Computed values

strontium thioaluminate (No. 97) by PBEsol => formation energy -1.5 eV per atom
Cd2MgO7Zn4 (No. 160) by r²SCAN => formation energy -1.6 eV per atom
AgLi3Lu3Zn2 (No. 189) by SevenNet-l3i5 (machine-learned potential) => formation energy -0.2 eV per atom
Cs4P2Zn (No. 166) by HSE06 => formation energy -0.4 eV per atom